{"compound": "RuIr4Co3", "space_group": "P2", "system": "strained +2.25% in shear between [001] and [010]", "method": "PET-OMat-S (machine-learned potential)", "E(ε) − E(0) [meV per atom]": 3.531, "shear stress σs [GPa]": 3.799}
{"compound": "Co3Ni4Cu", "space_group": "P4mm", "system": "+2% strain along [100], no Poisson relaxation", "method": "PBE", "⟨dNN⟩ [Å]": 2.476, "d_min(Co–first shell) [Å]": 2.442, "largest Co–ligand distance in the first coordination shell [Å]": 2.588}